First-principles data

| formula | case | method | remark | log10 of the net rate per site in s⁻¹, ignoring competing reactions (150 °C) | log10 of the net rate per site in s⁻¹, ignoring competing reactions (250 °C) | log10 of the net rate per site in s⁻¹, ignoring competing reactions (350 °C) |
|---|---|---|---|---|---|---|
| amorphous SiO₂ film surface with an areal OH density of 4.1/nm² | reaction O-H* + AlEt3 → O-AlEt2* + C2H6 (AlEt3 = triethylaluminium) at a full inhibitor layer of (dimethylamino)trimethylsilane (bound by SiMe3(NMe2) + H* → SiC3H9* + C2H7N; 2.8 per nm²), less one molecule per cell,, 1.45 nm² slab cell, gas phase at 10 Pa | transition-state theory on rev-vdW-DF2//r2SCAN+rVV10 | not checked against measurements; one patch of a glass that a learned potential made; the slab has a lower form; with estimated vibrations | 0.3 | -0.2 | -0.5 |